Calculated properties

* α-cristobalite SiO2(101) slab with 4.9 Si-H terminations per nm² of surface, reaction MoOCl4 → MoOCl4* (with its Mo=O added across a bond of the surface's Si, which opens), 1.63 nm² supercell: ωB97M-V//r2SCAN+rVV10 (remark: r2SCAN+rVV10 missed its lab check on barriers) activation barrier (from the adsorbed state) 1.85 eV, transition-state energy (relative to the separated reactants) 1.30 eV
* (2×1) Si(100) with Cl on every dimer atom, one each, etch step Cl2(g) → Cl (held as an anion, near the surface but with no covalent bond to it) + Cl (on the site's own Si and its neighbour Si), with the surface's Si-Si parted (the first reaction of Cl2 near the Si-Si back bond of (*Si)2(*SiCl)SiCl), 1.18 nm² surface cell: HSE06-D3(BJ)//r2SCAN+rVV10 (remark: r2SCAN+rVV10 missed its lab check on barriers; another bond may react more easily) activation barrier (from the adsorbed state) 0.79 eV, transition-state energy (relative to the separated reactants) 0.59 eV, reverse barrier 0.64 eV, overall barrier (largest rise from any state to a later one) 0.79 eV